Calculated properties

Crystal & Case & Theory & Remark & Vacuum level (VL) shift due to the adsorbate, referenced to the adsorbate-free surface [eV] \\
\hline
α-cristobalite SiO2(101) with 4.9 single silanols per nm² & intact adsorbed Mo(NMe2)4, coverage 0.61 per nm² & r²SCAN on r²SCAN+rVV10 geometries & - & -0.58 \\
hydroxylated monoclinic HfO2(-111), with 2.3 terminal OH and 2.3 bridging OH per nm² & intact adsorbed 2,2,6,6-tetramethyl-3,5-heptanedione (enol), coverage 0.57 per nm² & r²SCAN on r²SCAN+rVV10 geometries & at best metastable, as a reacted form is lower & -0.85 \\